Simulation summary

Task: estimate the revPBE result for SrAg2Au3 (space group Cmmm) (remark: doubtful: it includes the strain energy of another functional's geometry).
Answer: excess enthalpy over a mechanical mixture of P6/mmm SrAg5 and P6/mmm SrAu5 -47.86 meV atom⁻¹